First-principles data

At the GGA-PBEsol level, the band of the Si-H stretch of SiH bonded to three Si (one mode per cell) beside the reacting site before the step H2O(g) → OH* + H* (at the two atoms of one dimer (bare Si and bare Ge)) on Si(001)-(2×1):H surface (termination intact outside the sites involved) (2.4 nm² per periodic cell) shows a mean length of the stretching bonds of 1.506 Å. At the rev-vdW-DF2 level, the band of the symmetric N-C stretch of CH3 bonded to N (one mode per cell) at the reacting site after the step O-H* + SiMe2(NMe2)2 → O-SiMe2(NMe2)* + HNMe2 on α-cristobalite SiO2(101) with 4.9 single silanols per nm² (1.6 nm² cell) (remark: the product may have lower forms) shows a mean length of the stretching bonds of 1.475 Å. At the rev-vdW-DF2 level, the band of the antisymmetric C-H stretch of CH3 bonded to N (the higher in wavenumber of 2 such; 2 modes per cell) at the reacting site after the step N-Hf(NH2)(NMe2)2* + NH3 → N-Hf(NH2)2(NMe2)* + HNMe2 (earlier: Hf(NMe2)4 binds at N-H and loses NMe2 as HNMe2, then NH3 replaces the grafted group's NMe2 with NH2, releasing HNMe2) on β-Si3N4(0001) with 6.0 NH2 and 6.0 NH per nm² (1.5 nm² cell) (remark: the product may have lower forms) shows a mean length of the stretching bonds of 1.103 Å. At the rev-vdW-DF2 level, the band of the antisymmetric W-F stretch of F bonded to Ru and W (one mode per cell) at the reacting site after the step WF6 → WF5* + F* on p(2×2)-O on Ru(0001) at a quarter monolayer in hcp hollows (1.0 nm² per periodic cell) (remark: the product may have lower forms) shows a mean length of the stretching bonds of 1.982 Å. According to r²SCAN+rVV10, the band of the C-C stretch of CH3 bonded to C (mixed with the skeletal bend at SiH2 bonded to N and O; bend of OH bonded to Ga and In; the 4th highest in wavenumber of 4 such; one mode per cell) at the reacting site before the step O-SiH2(NHtBu)* + H2O → O-SiH2(OH)* + tBuNH2 (earlier: SiH2(NHtBu)2 binds at O-H and loses NHtBu as tBuNH2) on amorphous InGaZnO4 with 6.9 OH per nm² (1.2 nm² cell) (remark: one small patch, and a learned potential made the glass) has a mean length of the stretching bonds of 1.529 Å, a Cartesian force constant between the bond's two atoms (along the bond) of 16.7 eV/Å² and a share of the named motion in the band of 25 %. At the rev-vdW-DF2 level, the band of the Hf-O stretch of O bonded to three Hf (mixed with the antisymmetric Hf-O stretch of OH bonded to two Hf; antisymmetric Hf-O stretch of O bonded to three Hf; the higher in wavenumber of 2 such; one mode per cell) at the reacting site after the step O-H* + O-HfCl3* → (O)2HfCl2* + HCl (earlier: HfCl4 binds at O-H and loses Cl as HCl; one surface proton had also moved) on hydroxylated m-HfO2(001) with 7.6 bridging OH/nm² (1.1 nm² per periodic cell) (remark: the product may have lower forms) shows a mean length of the stretching bonds of 2.095 Å.